PBE+D3(BJ) gives Bi₃SbSeTe₅ in Pm, No. 6 (-1.6% uniaxial strain along [100]) a distance from tellurium to the furthest atom in its first coordination sphere of 3.294 Å and an average transverse strain of 0.537 %.
PBE+D3(BJ) gives ordered GaTe₀.₅Se₀.₅ in Cm, No. 8 a distance from tellurium to the furthest atom in its first coordination sphere of 2.714 Å.
LDA gives Zn₃CTe in Pmmm, No. 47 (at 4 GPa) a distance from tellurium to the furthest atom in its first coordination sphere of 2.659 Å and a relative volume variation of -3.910 %.
PBEsol predicts that RhTe₂ in Pnnm, No. 58 (+0.5% uniaxial strain along [010]) has a distance from tellurium to the furthest atom in its first coordination sphere of 2.963 Å and an average transverse strain of -0.160 %.
PBE+D3(BJ) predicts that MoTe2 in P21/m (+1% biaxial strain in the (001) plane) has a distance from tellurium to the furthest atom in its first coordination sphere of 2.817 Å and a strain perpendicular to the (001) plane of -0.991 %.
rev-vdW-DF2 predicts that PtPdTeSe3 in Pc (+3% biaxial strain in the (001) plane) has a distance from tellurium to the furthest atom in its first coordination sphere of 2.647 Å and a strain perpendicular to the (001) plane of -1.051 %.
PBEsol gives Cd₄S₂SeTe in Pm, No. 6 (at 1 GPa) a distance from tellurium to the furthest atom in its first coordination sphere of 2.783 Å and a relative volume variation of -1.805 %.
PBEsol predicts that ordered ZnSe₀.₅Te₀.₅ in P2, No. 3 (+2.4% biaxial strain in the (100) plane) has a distance from tellurium to the furthest atom in its first coordination sphere of 2.698 Å and a strain perpendicular to the (100) plane of -2.040 %.
PBEsol predicts that MnTe in Cmcm (+1.5% biaxial strain in the (001) plane) has a distance from tellurium to the furthest atom in its first coordination sphere of 2.865 Å and a strain perpendicular to the (001) plane of -1.435 %.
PBE+D3(BJ) predicts that ordered WS₁.₅Te₀.₅ in Imm2, No. 44 (+0.5% uniaxial strain along [100]) has a distance from tellurium to the furthest atom in its first coordination sphere of 2.720 Å and an average transverse strain of -0.079 %.
r2SCAN gives Mg₆SeTe₅ in Cmmm, No. 65 (+2.4% biaxial strain in the (001) plane) a distance from tellurium to the furthest atom in its first coordination sphere of 3.343 Å and a strain perpendicular to the (001) plane of -1.381 %.
PBE gives Ge₃Sc₂Se₃Te₃ in C2/m, No. 12 (at 0.5 GPa) a distance from tellurium to the furthest atom in its first coordination sphere of 3.025 Å and a relative volume variation of -1.017 %.
rev-vdW-DF2 gives Mo₂W₂S₃Te₅ in Pm, No. 6 (-2.4% biaxial strain in the (001) plane) a distance from tellurium to the furthest atom in its first coordination sphere of 2.737 Å and a strain perpendicular to the (001) plane of 1.219 %.
PBE+D3(BJ) gives Mo2S3Te in Imm2 (+2.25% biaxial strain in the (010) plane) a distance from tellurium to the furthest atom in its first coordination sphere of 2.708 Å and a strain perpendicular to the (010) plane of -0.968 %.
PBEsol gives ordered InTe₀.₅S₀.₅ in Fmmm, No. 69 a distance from tellurium to the furthest atom in its first coordination sphere of 2.806 Å.
rev-vdW-DF2 gives VMo₃S₂Te₆ in Pmm2, No. 25 a distance from tellurium to the furthest atom in its first coordination sphere of 2.765 Å.